We ran r2SCAN on Σ3 (112)[1-10] symmetric tilt grain boundary of CsCl-structured NiAl with substitutional Mg on Al sites (solute concentration per unit boundary area: 1.24 nm⁻²) (remark: not checked against measurements) and found that its ΔE_seg, most stable site, referenced to the like site in bulk NiAl (negative for binding) is -0.11 eV.